compound & case & method & remark & transition level (+/−) below Ec [eV] \\
\hline
Cl on O's site in amorphous InGaZnO4 & mean over sites & HISS & a learned potential made the glass; not checked against measurements; some of its traps are shallow in r2SCAN, and may ionise in a larger cell & -0.42 \\